Computed values

Within optB88-vdW//rev-vdW-DF2, adsorbed H2 + adsorbed Br → adsorbed HBr + adsorbed H over Mo(321) (remark: not checked against measurements) is found to have a surface reaction energy ΔE, each adsorbate in its own cell of 1.67 eV.
the dissociation step *CH2C(C)O → *CH2 + *CCO on the (10-11) facet of Ru was studied in optB88-vdW//rev-vdW-DF2 (remark: not checked against measurements), where its surface reaction energy ΔE, each adsorbate in its own cell equals -0.26 eV.